Calculations on germanium-site lead in cristobalite-like germanium diselenide in I-42d with DD-RSH-CAM yield a d_NN(Pb–Se) at q = +2 of 2.75 Å, an off-centre displacement of the Pb atom at charge +2 of 2.02 Å, a d_NN(Pb–Se) at q = 0 of 2.60 Å, an off-centre displacement of the Pb atom at charge 0 of 0.03 Å, a d_NN(Pb–Se) at q = -2 of 2.81 Å and an off-centre displacement of the Pb atom at charge -2 of 0.60 Å.